Computed values

| crystal | symmetry | theory | rigidity modulus [GPa] | Young's modulus [GPa] |
|---|---|---|---|---|
| scandium arsenate | Cmcm | DFT (r2SCAN) | 52 | 131 |
| CoNiGa8 | P4/mmm | DFT (r2SCAN) | 17 | 47 |